Calculated properties

Ni7Fe6Co (No. 123) / DFT (PBEsol) / E_form -0.04 eV atom⁻¹
CsB3S5 (No. 1), under uniaxial strain of -3% in the [100] direction / r2SCAN meta-GGA / volume per atom 23.5 Å^3/atom